| Compound | Space group | Case | Method | Remark | Result |
|---|---|---|---|---|---|
| HfGeSi<sub>2</sub>O<sub>8</sub> | C2 | - | HSE06@PBE | - | theoretical bandgap 6.48 eV |
| Cd5S4Te | I4/m | - | SevenNet-l3i5 (machine-learned potential) | without LO-TO splitting | highest Γ-point phonon frequency 251 1/cm |
| BaMgVO4 | I4mm | - | CHGNet 0.3.0 (machine-learned potential) | - | elastic modulus C<sub>11</sub> 146.4 GPa; elastic modulus C<sub>12</sub> 28.32 GPa; elastic modulus C<sub>13</sub> 29.18 GPa; elastic modulus C<sub>33</sub> 90.15 GPa; elastic modulus C<sub>44</sub> -5.91 GPa |
| ordered CdSe<sub>0.5</sub>Te<sub>0.5</sub> | R3m | in the unit cell of Hg<sub>2</sub>SeTe | MACE-MPA-0 (machine-learned potential) | - | K<sub>0</sub> 33 GPa |
| NiPtCu | P3m1 | - | DFT-PBEsol | - | net magnetization 0.19 Bohr magnetons per atom |
| ordered Si<sub>0.5</sub>Ge<sub>0.5</sub> | C2/c | at p = 1 GPa | DFT (r2SCAN) | - | directionally averaged hole effective mass (harmonic mean) 0.162 m_e |
| GdCo<sub>2</sub>Si<sub>2</sub> | I4/mmm | uniaxial strain ∥ [001]: +2.4%, transverse dimensions constant | DFT-PBE | - | theoretical bandgap 0.00 eV |
| Fe2CrO4 | Imma | - | PBE+U | - | largest on-site spin moment 4.290 μ_B |
| w-aluminium nitride | - | (0001) in-plane biaxial strain of -2.4%, no out-of-plane cell relaxation | DFT (LDA) | - | softest optical mode frequency at q = 0 (negative if unstable) 229.4 1/cm |
| PbSnTi<sub>2</sub>O<sub>6</sub> | P4/mmm | - | optB88-vdW | - | directionally averaged hole effective mass (harmonic mean) 0.414 m_e |
| Co<sub>3</sub>Pt<sub>2</sub>Si<sub>10</sub> | C2/m | - | DFT-PBE | - | theoretical bandgap 0.00 eV |
| WMoS<sub>2</sub>Se<sub>2</sub> | Cm | -0.8% uniaxial strain parallel to [010] | PBE+D3(BJ) | - | cell parameter a 12.64 Å; b 3.191 Å; lattice parameter c 5.582 Å; theoretical density 7.503 g cm⁻³; mean nearest-neighbour distance 2.444 Å; shortest S–neighbor distance in the first coordination shell 2.406 Å |